Calculated properties

When C on As's site in zinc-blende InAs [F-43m] (charge -1) is calculated with r2SCAN + T-matrix (remark: not checked against measurements; the defect's scattering is probably a little low; a charged defect's resonance can depend on the cell's size; the host's gap nearly or wholly closes in this functional), the f_res,min from the phonon scattering phase shifts, sharp or broad resonance is 2.3 THz.

We ran HSE06 ΔSCF on r2SCAN geometries on the F-Sc pair (F_{C}–Sc_{Si}) in 4H-carborundum [P6_3mc, no. 186] (4H polytype, charge 0, on the C site with 4 Si at 1.89 Å and the Si site with 4 C at 1.89 to 1.90 Å, atom: F with 1 Si at 1.64 Å and 1 Sc at 2.01 Å, part of the defect) (remark: such values missed their lab check, which had only other elements) and found that its ΔE_B(F 1s) relative to F_C (q = +1) is -0.59 eV.

When one HF molecule in amorphous phase of GeSe2 (at one cell's bottleneck, in a ring of 10 Ge and 10 Se atoms, centred 2.55 Å from the nearest atom of the undisturbed glass, closest contact H to Se 2.11 Å) is calculated with transition-state theory on r2SCAN+rVV10 (remark: not checked against measurements; a learned potential made the glass; may hold only below about 10^4 Pa; uncertain by an order of magnitude or more; a real film may be far more permeable), the decimal logarithm of the permeability P (mol m⁻¹ s⁻¹ Pa⁻¹) of that simulation cell in the dilute-gas limit at 25 °C is -15.1.

We ran HSE06 on Er on Al's site in InAlP2 [P-4m2] and found that its only stable charge state is 0.00 e.

When the gas-phase protolysis TaBr5 + (CH3)3CNH2 → Ta((CH3)3CNH)Br4 + HBr is calculated with ωB97M-V//ωB97X-D3(BJ), the Eckart-barrier tunneling enhancement factor at the highest saddle point at 100 °C is 1.1, the Eckart-barrier tunneling enhancement factor at the highest saddle point at 200 °C is 1.1, the Eckart-barrier tunneling enhancement factor at the highest saddle point at 300 °C is 1 and the Eckart-barrier tunneling enhancement factor at the highest saddle point at 400 °C is 1.

We ran PBE0-D3(BJ)//ωB97X-D3(BJ) on the gas-phase ligand exchange MoOF4 + Al(N(CH3)2)3 → MoO(N(CH3)2)F3 + Al(N(CH3)2)2F (remark: not checked against measurements) and found that its reaction enthalpy ΔH_r (298 K) is -101.4 kJ/mol.

We ran LAK on r2SCAN geometries on an O atom (bonded to 3 Ga at 1.80 to 1.89 Å) in Ga2O3 (amorphous) (quenched, defect-free, sample ID 8) (remark: such values missed their lab check; a learned potential made the glass) and found that its C_Q (e²qQ/h) of ¹⁷O is 4.11 MHz.

When crystalline GaSb (F-43m) containing 6.25 Zn_Ga impurities per hundred Ga sites (1.1×10²¹ cm⁻³) (periodic dopant array, charge state q = 0, cell fixed to the undoped r2SCAN+rVV10 lattice, no SOC) is calculated with HSE06 on r2SCAN geometries (remark: not checked against measurements), the distance of E_F below the VB edge is 0.378 eV and the conduction band edge energy measured from the Fermi level is 1.211 eV.

We ran RPBE on r2SCAN geometries on Pt substituting for W in tungsten monocarbide [P-6m2, no. 187] (chemical potentials bounded by the elemental phases or spontaneous vacancy formation, competing compounds not considered) (remark: not checked against measurements) and found that its dissolution energy of Pt from bulk Pt (W-rich) is 3.22 eV and its dissolution energy of Pt from bulk Pt (C-rich) is 2.82 eV.

We ran r2SCAN on an O atom (neighbours Ga at 1.88 Å (which has 4 O), In at 2.16 Å (5 O), In at 2.19 Å (3 O), In at 2.40 Å (6 O); 2.51 Å from the defect) at an O vacancy holding two H (charge 0; as two H on metals; the missing O was bonded to 2 In and 1 Ga; nearest metals In at 1.8 Å, Ga at 2.0 Å, In at 2.9 Å, Zn at 3.1 Å and In at 3.3 Å) in amorphous In-Ga-Zn-O (In:Ga:Zn = 3:1:1) (remark: not checked against measurements; a learned potential made the glass; includes a lasting rearrangement of the glass; with the core hole its sign may differ) and found that its O 1s binding energy shift without final-state effects, relative to the O average in the defect-free film is 0.82 eV and its initial-state chemical shift of the O 1s XPS binding energy from the same atom's defect-free value is 0.97 eV.

We ran PBEsol on polar orthorhombic (Pca21) Hf0.5Zr0.5O2 with Ti on 12.5% of the cation sites (clamped to the polar phase's (001) plane at +2% biaxial strain, in its own lowest orientation, one quasi-random Hf14Zr14Ti4O64 cell) (remark: not checked against measurements) and found that its total energy relative to the ferroelectric orthorhombic (Pca2_1) film is -12.2 meV per formula unit.

When an ordered monolayer of the sulfonic acid C8H18O3S (R-SO3H → RSO3* + ½ H2, R = octyl) on clean Pt(111) single-crystal surface (coverage 3.75 molecules nm⁻², 1 per surface cell) is calculated with optB88-vdW on rev-vdW-DF2 geometries (remark: not checked against measurements), the SAM formation energy per molecule vs the unfunctionalized surface and gas-phase precursor (negative if exothermic) is -1.41 eV.

When N-adsorbed Rh(111) (θ = 16.1 N/nm², initially adsorbate-free surface) (surface unit cell of 0.75 nm²) is calculated with r2SCAN+rVV10 (remark: a rebuilt layer, which a real surface needn't reach; r2SCAN+rVV10's magnetism here may be an artefact), the ⟨q_Bader⟩ before modification, surface Rh sites taking up 1 added N is 0.03 e, the q_Rh from Bader analysis, averaged over surface Rh with 1 bonded added N, after modification is 0.20 e, the d_bb(Rh–Rh), mean over intact back bonds, before modification, surface Rh bonded to 1 added N is 2.672 Å and the avg. Rh-Rh back bond length, modified surface, intact bonds, surface Rh with 1 added N is 2.726 Å.

We ran ωB97X-D3(BJ) on gaseous NbF4(OtBu)⁺ (doublet, in loosely held pieces, cation of: (tert-butoxo)tetrafluoroniobium) and found that its zero-point vibrational energy is 3.653 eV.

When the gas-phase proton-transfer reaction Si(OCH3)4 + HI → SiI(OCH3)3 + CH3OH is calculated with transition-state theory with Eckart tunneling on ωB97M-V//ωB97X-D3(BJ) (remark: this method missed its lab check on rates), the log10 rate constant (cm3 molecule-1 s-1, 100 °C, high-P limit) is -25.8, the log10 rate constant (cm3 molecule-1 s-1, 200 °C, high-P limit) is -23.2, the log10 rate constant (cm3 molecule-1 s-1, 300 °C, high-P limit) is -21.5 and the log10 rate constant (cm3 molecule-1 s-1, 400 °C, high-P limit) is -20.3.

We ran PBE0-D3(BJ)/SMD//B3LYP-D4 on the aqueous cleavage of the Si-O bond of Si(OH)-O at a corner of the cube Si8O12, whose other corners bear H (a cluster model of SiO2) by HF with H3O⁺ (3 additional explicit water molecules, 1 M preassociated etchant, associative pathway) (remark: this method missed its lab check; the change with temperature is unreliable) and found that its decadic logarithm of the Eyring–Polanyi rate per bond in s⁻¹ at 80 °C with the pre-formed etchant complex at 1 mol dm⁻³ is -0.4.

We ran r2SCAN on an extra Ni atom in amorphous ZrO2 (Fermi level at mid-gap) (remark: not checked against measurements; a learned potential made the glass) and found that its q of the most stable charge state is 2 e.

When Ag substituting for Ga in gallium(III) nitride (charge -1, spin 1/2, about C3v symmetry, nucleus: Ag with 4 N at 2.14 to 2.20 Å, part of the defect, 2.14 Å from the atom with the most spin) is calculated with DD-PBE0 on HSE06 geometries, the net spin within the atom's Voronoi cell is 0.318 electrons.

We ran PBEsol on the band of the bend of OH bonded to Si (mixed with the Si-O stretch of OH bonded to Si; motion of the slab's own bonds; one mode per cell) at the reacting site before the step O-H* + InMe3 → O-InMe2* + CH4 on α-cristobalite SiO2(101) with 4.9 single silanols per nm² (1.6 nm² cell) (remark: not checked against measurements; rough, from few k-points) and found that its infrared band strength per cell, summed over the two in-plane axes is 110 km/mol.

When Zr substituting for Mg in magnesia (total spin moment of 1 μB in the +1 charge state and 2 μB in the 0 charge state) is calculated with HISS (remark: the carrier changes its orbital on the way; such barriers missed their lab check, and real ones can be far lower), the Marcus electron-capture barrier, q = +1 is 0.00 eV.

When gaseous RhCp(vtms)(CO) (name: carbonyl(cyclopentadienyl)(vinyltrimethylsilane)rhodium) is calculated with ωB97X-D3(BJ), the shortest center-to-ligand Rh-C distance is 1.843 Å, the maximum Rh–C distance (central atom to ligand) is 2.308 Å, the carbon–rhodium–cyclopentadienyl angle is 133 degrees, the C-Rh-vtms angle is 90 degrees and the Cp-Rh-vtms angle is 137 degrees.

When Cr in an interstitial position in zinc-blende GeSi (an ordered alloy, charge +1, spin 5/2, about Td symmetry, nucleus: Ge with 4 Si at 2.40 to 2.46 Å and 1 Cr at 2.82 Å, 2.82 Å from the atom with the most spin, mean of 6 alike) is calculated with HSE06 (remark: the isotropic part lacks core polarization), the smallest-magnitude principal value of the ⁷³Ge hyperfine tensor is 0.20 MHz, the ⁷³Ge A-tensor principal component (second largest in magnitude) is -0.31 MHz and the principal ⁷³Ge HFCC of greatest magnitude is -2.00 MHz.

We ran TASK on N_O near the a-SiO2/a-InGaZnO4 interface (6.5 Å from interface 1 on the amorphous InGaZnO4 side) (remark: one site in one model; shallow levels aren't counted; includes a wider rearrangement of the stack; a lower state of another sort isn't counted; a more oxidized form may be more stable) and found that its lowest-formation-energy charge state with the Fermi level at the valence band edge of amorphous InGaZnO4 is 5 e and its equilibrium defect charge in the n-type limit, E_F = E_C of amorphous InGaZnO4 is -1 e.

We ran LAK + Landauer transport on Ta replacing Al at the Σ = 11 (113)[1-10] symmetrical tilt grain boundary in Cu3Au-type Al3Sc (solute coverage of 0.9 nm⁻²) (remark: the same calculation in r2SCAN missed its lab check on pure metals' clean boundaries; may not be converged) and found that its increase in resistance-area product over the clean boundary is -0.19 fΩ m², its areal resistance is 1.59 fΩ m², its mean electron reflection probability is 47.6 % and its area-normalized Landauer conductance is 0.2994 ×10¹⁵ S/m².

When N diffusion in Ir (bulk) is calculated with rev-vdW-DF2 (remark: the same calculation in r2SCAN missed its lab check), the ΔE_sub of N relative to the most stable N state there is 0.94 eV and the energy of the N interstitial relative to the lowest-energy N configuration there is 0.00 eV.

When Pd substituting for Al in Al4AsSb3 [P-43m, no. 215] (chemically ordered alloy) is calculated with r2SCAN+rVV10 with HSE06 band edges, the most positive stable charge state is 1 e.

We ran r2SCAN+rVV10 on the reaction Si3H8(g) → Si3H7* + H* (dissociative adsorption; Si3H7 goes to the Si rest atom and H to the Si adatom) at an adatom and the nearest rest atom (bare Si and bare Si) on 2×2 adatom structure of clean Si(111) (surface cell area 1.54 nm²) and found that its ZPE correction to the activation barrier, relative to the adsorbed state is -0.07 eV, its ZPE correction to the transition state energy, referenced to the separated reactants is -0.05 eV, its change in zero-point energy on adsorption, before reaction is 0.02 eV and its change in the product's energy relative to the separated reactants on including ZPE is 0.04 eV.

When the La-vacancy pair (La_{Hf}–V_{O}) in hafnium orthosilicate [I4_1/amd, no. 141] (charge 0, spin 1/2, about Cs symmetry, nucleus: Si with 3 O at 1.61 to 1.62 Å, with the most spin) is calculated with r2SCAN on HSE06 geometries (remark: this charge is never the stable one; the isotropic part lacks core polarization), the Si-29 contact hyperfine constant is -566 MHz and the anisotropic part b of the silicon-29 hyperfine interaction (where A∥ = a + 2b) is -43.6 MHz.

When the removal of one surface atom as W(g) on S-adsorbed W(110) (θ = 1.2 S/nm², initially adsorbate-free surface) (surface unit cell of 0.85 nm²) is calculated with r2SCAN+rVV10 (remark: not checked against measurements; an upper bound), the minimum removal energy over the sites sampled, any ligands coming from the surface is 10.02 eV.

When MoCl4 adsorbed on Si-terminated Mo3Si(110) precovered with 7.4 Cl per nm² (1.35 nm² cell) is calculated with rev-vdW-DF2 (remark: the layer rearranges into a higher form than its reference, and a lower one may exist), the net Bader charge of the adsorbate is -0.78 e, the change in work function due to adsorption is 0.23 eV and the largest harmonic frequency of the adsorbed species is 346 1/cm.

We ran rev-vdW-DF2 on the decomposition of *AlH(CH3)2 to *AlH(CH3) and *CH3 over Al-terminated θ-CuAl2(001) already covered by 9.6 Cl adatoms per nm² (1.46 nm² surface supercell) (remark: this method missed its lab check on clean surfaces' barriers; the layer has a lower arrangement that the search missed; the barrier may be too high, as the path starts above the reactants' lowest state; the surface itself rearranges; the layer rearranges into a higher form than its reference, and a lower one may exist; may include a further rebuilding of the surface; any barrier to entering the layer is left out) and found that its E_TS − E(gas-phase reactant) is -0.20 eV.

When the gas-phase ligand exchange TiCpCl3 + Al(CH3)3 → Ti(CH3)Cl3 + Al(CH3)2Cp is calculated with PBE0-D3(BJ)//ωB97X-D3(BJ) (remark: not checked against measurements; a lower saddle may exist), the enthalpy of the singlet transition state for step 2 of 2 relative to the separated reactants at 298 K is 104.1 kJ/mol.